Computed values

Formula	Symmetry	Case	Functional	Remark	Surface energy [J/m²]
O3 Sr2 Zn1 (001) surface	C2/c	d_slab = 5.9 Å	PET-OMat-S (machine-learned potential)	-	0.93
Cu2 Ge1 S2 Se1 (010) surface	Imm2	d_slab = 16.8 Å	HISS	doubtful: it includes the strain energy of another functional's geometry	0.34
Co1 Ni3 Pt2 (11-20) surface	P3m1	d_slab = 7.9 Å	EAM (force field)	-	2.40
Ag1 Cu1 Ni1 Sn1 (010) surface	Ama2	d_slab = 4.5 Å	SevenNet-l3i5 (machine-learned potential)	-	0.73
Co3 Nb2 Zn2 (0001) surface	R-3m	d_slab = 12.6 Å	DFT-PBEsol	-	1.24
O1 Pb1 (010) surface	P2_12_12_1	d_slab = 8.2 Å	DFT-HSE06	doubtful: a label or description may not fit the structure that was computed	0.18
B6 V2 W1 (10-10) surface	P6/mmm	d_slab = 18.1 Å	DFT (LDA)	doubtful: it includes the strain energy of another functional's geometry	3.23
Fe1 Pd1 Pt1 V1 (100) surface	I-4m2	d_slab = 3.8 Å	DFT-r2SCAN	-	2.37
Au3 In1 Sc2 (10-10) surface	P-3m1	d_slab = 8.2 Å	PET-OMat-S (machine-learned potential)	-	1.04
ordered W0.625Mo0.375 (110) surface	P4/mmm	d_slab = 6.7 Å	DFT-PBEsol	-	3.51
Ca1 F6 Ti1 (001) surface	Fm-3m	d_slab = 4.1 Å	DFT-HSE06	-	0.36
Br4 K2 Sn1 (100) surface	C2/m	d_slab = 6.2 Å	DFT-HSE06	-	0.14
Sc3Ag2Ga4	C2/m	(001) surface, 14.5 Å film	PET-OMAD-S (machine-learned potential)	-	1.16
Al1 Cu1 Ni1 Zn1 (110) surface	F-43m	d_slab = 4.1 Å	DFT-r2SCAN	-	1.51
As1 Na2 Tl1 (010) surface	P2_1/m	d_slab = 11.3 Å	DFT (LDA)	doubtful: it includes the strain energy of another functional's geometry	0.51
Cs2 F6 Pb1 (11-20) surface	P-3m1	d_slab = 12.8 Å	r2SCAN+SOC	doubtful: it includes the strain energy of another functional's geometry	0.27
Au1 Ca1 Sr2 (110) surface	Pnma	d_slab = 9.4 Å	MS-PBEl	doubtful: it includes the strain energy of another functional's geometry	0.47
Ag2 Al4 Cu3 Ti1 (010) surface	Cm	d_slab = 4.1 Å	DFT-HSE06	doubtful: it includes the strain energy of another functional's geometry	1.08
Ag2 Cu3 (10-11) surface	R-3m	d_slab = 7.0 Å	DFT-HSE06	doubtful: it includes the strain energy of another functional's geometry	0.99
MnP-type PtSi (110) surface	-	d_slab = 9.1 Å	MACE-MPA-0 (machine-learned potential)	-	1.44
Cu2 Ni1 Ru1 (11-20) surface	R3m	d_slab = 6.4 Å	DFT-r2SCAN	doubtful: the cells may be in different spin or electronic states, so their differences needn't come from the stated change	2.18
Au1 Cu1 F6 (010) surface	P2_1/c	d_slab = 8.3 Å	HISS	doubtful: it includes the strain energy of another functional's geometry	-0.13
V2CuGa	P21/m	(010) surface, 9.4 Å film	DFT (LDA)	doubtful: it includes the strain energy of another functional's geometry	2.26
Ag1 O2 Tl1 (11-20) surface	R-3m	d_slab = 5.1 Å	DFT (LDA)	-	0.75